DFT results

c-CeO2(100) (fluorite, Fm-3m, free-standing slab, 4 cation layers), without adsorbed species; r2SCAN+rVV10 (remark: not checked against measurements); effective coordination number in cation layer 1 from the surface, averaged over both faces 5.2; effective coordination number in cation layer 2 from the surface, averaged over both faces 7.3